formula & space group & system & method & remark & result & measured \\
\hline
InAlTe3 & R32 & - & DFT-PBEsol & - & elastic constant C33 81.72 GPa; elastic constant C44 11.59 GPa; Poisson's ratio (Voigt–Reuss–Hill average) 0.368; longitudinal wave velocity of the polycrystalline aggregate 3.504 km/s; polycrystalline shear wave velocity 1.600 km/s; Debye temperature ΘD from the average sound velocity 174.4 K & - \\
NbCu3 & I4/mmm & with the lattice vectors of NbAl3 & LAK & - & DOS near EF (about ±0.2 eV) 0.941 states/eV per atom; ⟨vF⟩ 2.877 10⁵ m/s & - \\
LaYBi2O4Se2 & Amm2 & - & DFT-r2SCAN & - & average high-frequency dielectric constant 7.640; direction-averaged n(0) 2.764 & - \\
LiAlS2 & P-4m2 & - & DFT-PBEsol & doubtful & mh* (harmonic average over directions) 1.159 m0 & - \\
Ta2Se5 & Cmmm & - & r²SCAN+D3(BJ)-ATM & - & formation enthalpy -0.5 eV atom⁻¹ & - \\
RuIrNiAl3 & P3m1 & with the lattice vectors of RuCoNiAl3 & HSE12s & - & theoretical energy band gap 0.0 eV & - \\
In2GaAl2P5 & R3m & pressurized to 1 GPa & DFT-r2SCAN & - & lattice parameter along the a axis 3.971 angstrom; c-axis lattice parameter 48.83 angstrom; ρ 3.797 g/cm3; mean nearest-neighbour (NN) spacing 2.401 angstrom; average nearest-neighbor distance at the 4-coordinate P site 2.437 angstrom & - \\
Sb2InGaS6 & R3 & - & DFT-r2SCAN & - & average electron effective mass 4.24 m0 & - \\
Ta8Si3C & P-3m1 & - & DFT-r2SCAN & - & formation enthalpy 0.0 eV atom⁻¹ & - \\
Ni2Co3 & R-3m & - & DFT-PBEsol & - & polycrystalline shear wave velocity 3.616 km/s; Debye temperature ΘD from the average sound velocity 549.6 K & - \\
C3ClN & P21/m & - & vdW-DF3-opt1 & - & average electron effective mass 1.04 m0 & - \\
PdSiS4 & C2/m & - & rVV10 & - & theoretical energy band gap 0.4 eV & - \\
NbPd2Pt & P4/mmm & - & PBEsol+DMFT & - & maximum dynamically screened moment of a d shell in the paramagnetic state 0.473 μB; largest instantaneous d-electron local moment 1.789 μB; quasi-particle mass in units of the bare band mass 1.258 & - \\
GaAl3PAs3 & Amm2 & under biaxial strain of -1.5% in the (001) plane & PET-OMat-S (machine-learned potential) & - & average volume per atom 23 Å^3/atom & - \\
Sr2PtAu & P4/mmm & - & PET-OMat-S (machine-learned potential) & - & elastic constant C44 19.93 GPa; Poisson's ratio (Voigt–Reuss–Hill average) 0.299; longitudinal wave velocity of the polycrystalline aggregate 2.895 km/s; polycrystalline shear wave velocity 1.549 km/s; Debye temperature ΘD from the average sound velocity 172.1 K & - \\
Zr2RuZn & P4/mmm & - & vdW-DF3-opt1 & - & DOS near EF (about ±0.2 eV) 0.505 states/eV per atom & - \\
CsCa4As3 & P4/mmm & - & DFT-HSE06 & - & theoretical energy band gap 1.2 eV & - \\
RuCu4Al5 & P4/m & - & DFT-r2SCAN & - & ρ 6.282 g/cm3; mean nearest-neighbour (NN) spacing 2.555 angstrom; lattice parameter along the a axis 6.530 angstrom; c-axis lattice parameter 3.038 angstrom; average nearest-neighbor distance at the 8-coordinate Ru site 2.555 angstrom & - \\
Sr2TlTaO6 & Fm-3m & - & DFT-r2SCAN & - & average volume per atom 14 Å^3/atom & - \\
As2OSeS & P1 & under biaxial strain of -2.4% in the (010) plane & r²SCAN+D3(BJ) & - & theoretical energy band gap 0.9 eV & - \\
YSc2GaN & P4/mmm & - & DFT-HSE06 & doubtful: it includes the strain energy of another functional's geometry & formation enthalpy -1.2 eV atom⁻¹ & - \\
Sr2MgAs2 & Cmc21 & - & PET-MAD-S 1.6 (machine-learned potential) & - & average volume per atom 29 Å^3/atom & - \\
MnTe2 & P-3m1 & - & rVV10 & - & elastic constant C12 20.53 GPa; elastic constant C13 26.39 GPa; elastic constant C33 42.83 GPa; elastic constant C44 12.18 GPa; largest local spin magnetic moment μ_spin 3.317 μB; Poisson's ratio (Voigt–Reuss–Hill average) 0.319 & MnTe2 (pyrite, Pa-3): ordered moment 5 μB (for Mn) \\
TiV2CN2 & Cm & - & SevenNet-l3i5 (machine-learned potential) & - & bulk elastic modulus 238 GPa & - \\
MgHg2S3 & Immm & - & DFT-r2SCAN & - & wavenumber of the lowest-lying optical phonon at the Brillouin zone centre (negative if imaginary) 31.01 1/cm & - \\
Ba2ZrGeO6 & P4/mmm & - & DD-r²SCANH & - & theoretical direct gap Eg,dir 4.416 eV & - \\
ZrSn2S2Se4 & C2/m & pressurized to 2 GPa & r²SCAN+rVV10+SOC & - & theoretical energy band gap 0.3 eV & - \\
ZnTe & P63mc & - & r²SCAN+D3(BJ)-ATM & - & static εr 10 & ZnTe (cubic, F-43m): static permittivity 10.4 (300 K) \\
RbCdAs & P4/nmm & on the lattice of KCdAs & LDA (VWN) & doubtful: the gap is so narrow that the bands may be crossed or inverted & theoretical energy band gap 0.1 eV & - \\
In3Ga5N8 & P3m1 & - & DFT-r2SCAN & - & average electron effective mass 0.11 m0 & - \\
Zr2GeC & R-3m & - & DFT-PBEsol & - & average volume per atom 16 Å^3/atom & - \\
TaNi2Si2 & I4/mmm & - & DFT-PBEsol & - & DOS near EF (about ±0.2 eV) 0.498 states/eV per atom; GH 83.86 GPa; Young's modulus (Voigt–Reuss–Hill average) 223.0 GPa; elastic constant C11 284.5 GPa; elastic constant C12 186.0 GPa; elastic constant C13 172.1 GPa & - \\